Crystal	Space group	System	Theory	Remark	Result	measured
B20 NiSi	P213	(001) surface, 4.5 Å film	DFT-LDA	-	near-Fermi-level density of states (DOS, window half-width ≈ 0.2 eV) 0.405 states/eV per atom	-
MgCd3Zn2O6	Cm	-	MACE-MPA-0 (machine-learned potential)	-	bulk elastic modulus 118 GPa	-
NaGaS2	I-42d	-	PW91	-	atomic volume 23.6 Å³ per atom	-
CrSi2-type HfSn2	-	-	PET-OMAD-S (machine-learned potential)	-	atomic volume 21.8 Å³ per atom	-
Al2As3Ga4P3	P1	-	GFN1-xTB (tight binding)	-	atomic volume 22.6 Å³ per atom	-
AsBi4ITe4	C2/m	(010) face, 8.7 Å thin film	DFT-LDA	doubtful: it includes the strain energy of another functional's geometry	surface energy per unit area 0.46 J m-2	-
AlTi	P-6m2	-	DFT (PBE)	-	near-Fermi-level density of states (DOS, window half-width ≈ 0.4 eV) 1.079 states/eV per atom	-
BS3Sc	I-4m2	(100) face, 3.4 Å thin film	DFT (PBEsol)	-	electron affinity 4.54 eV	-
Bi2Te3	R-3m	nanosheet, N = 2 layers	rev-vdW-DF2	-	ionization energy 5.15 eV	Bi2Te3 (R-3m): ionisation energy = 5.3 eV (photoemission threshold)
AuCoCuIn	F-43m	(110) face, 4.3 Å thin film	AM05	doubtful	magnetic moment 0.33 μ_B/atom	-
CaLiP	P-62m	(10-10) face, 18.0 Å thin film	HSE06@PBE	-	calculated min. direct gap 1.617 eV	-
ordered GaSe0.5S0.5	-	nanosheet	r2SCAN meta-GGA	doubtful	electron affinity 3.49 eV	-
gamma′-AlCu3	-	(100) face, 4.2 Å thin film	r2SCAN meta-GGA	-	work function Φ 4.68 eV	-
In3P2Sb	P3m1	(11-20) face, 4.3 Å thin film	DFT (PBEsol)	-	electron affinity 3.64 eV	-
Bi2GaSbTe6	Cm	-	rev-vdW-DF2	-	atomic volume 32.5 Å³ per atom	-
Mo2Se7TeW2	P3m1	neutral tungsten vacancy (site 2 of 2), 36 atoms per supercell, pure elements as reference	r²SCAN+D3(BJ)-ATM	-	defect formation energy 5.06 eV	-